Calculated properties

Within HSE06, tetragonal GeMoO5 in P4/n, tetragonal is found to have a computed bandgap of 3.93 eV. Within GW (G₀W₀@r2SCAN), Na3AlTe3 in Cmce (start: r²SCAN) is found to have a computed bandgap of 4.05 eV. Within r2SCAN, the tetragonal In8Ga3AlAs12(105) surface in I-4, tetragonal is found to have a surface energy of 0.71 J m⁻². Within HSE06, orthorhombic RbTaTeO6 in Imma, orthorhombic is found to have a computed bandgap of 4.23 eV. monoclinic Ti5Sn2O12 in P21/m, monoclinic was studied in r2SCAN+U+rVV10, where its modulus of rigidity equals 15 GPa and its modulus of elasticity in tension equals 38 GPa. tetragonal Li3AsSe4 in I-42m, tetragonal was studied in r2SCAN+rVV10, where its net magnetization equals 0.00 μB/atom. Pd5Te in C2/m was studied in r2SCAN, where its bulk modulus K equals 146 GPa. Within r2SCAN+rVV10, triclinic NaSiSe2 in P-1, triclinic is found to have a density of 3.36 g/cm3, a signed distance to the hull of all other phases (positive above) of 1 meV atom⁻¹ and a cohesive energy of 3.70 eV atom⁻¹. rhombohedral InSbS3 in R-3, rhombohedral was studied in r2SCAN+rVV10, where its V/N equals 24.4 Å^3/atom. Within HSE06 fit to orders, orthorhombic GeMoO4 in P21212, orthorhombic (transition: Néel) is found to have a Curie–Weiss temperature ΘCW from a spin-model fit to HSE06 energies of magnetic orders of -492 K. Within r2SCAN, monoclinic Mn2Pd5Pb in C2/m, monoclinic is found to have a net magnetization of 0.00 μB/atom. Within G₀W₀@r2SCAN, monoclinic Na3SrBiO5 in C2/m, monoclinic (against: water) is found to have a quasi-particle gap from single-shot GW of 3.55 eV. hexagonal ordered Hf1.5Zr0.5Si in P-62m, hexagonal was studied in r2SCAN, where its V/N equals 19.1 Å^3/atom. monoclinic RbBaBiF6 in Cc, monoclinic was studied in r2SCAN+U, where its density equals 5.39 g/cm3 and its signed distance to the hull of all other phases (positive above) equals 25 meV atom⁻¹. Ta16Au3C8Sb3 in Imm2 was studied in r2SCAN, where its V/N equals 15.2 Å^3/atom. Within HSEsol, HfTiO4 in P2/c is found to have a V/N of 10.2 Å^3/atom. rhombohedral Al2S3 in R32, rhombohedral was studied in vdW-DF3-opt2, where its heat of formation equals -1.12 eV atom⁻¹. Measurements on Al2S3 (P61) find a formation enthalpy of -172.9 kcal/mol (298 K, combustion microbomb calorimetry). tetragonal BaZr4Tc3Sb in I4/mmm, tetragonal was studied in r2SCAN, where its net magnetization equals 0.00 μB/atom. monoclinic K2CdO2 in C2/c, monoclinic was studied in r2SCAN, where its computed bandgap equals 1.76 eV. orthorhombic TaPd2 in Cmcm, orthorhombic was studied in r2SCAN, where its heat of formation equals -0.44 eV atom⁻¹. Within r2SCAN, the orthorhombic Mn2SnO6(310) surface in Pbcn, orthorhombic is found to have an ionization potential of 7.11 eV. Within r2SCAN, the monoclinic Hf10AuC8S3(001) surface in C2/m, monoclinic is found to have a surface energy of 0.20 J m⁻². monoclinic Ta2IrAl3 in Pm, monoclinic was studied in r2SCAN, from the Fermi surface, where its average plasma frequency equals 1.50 eV. the fcc Hg(111) surface was studied in r2SCAN, where its ionization potential equals 4.82 eV.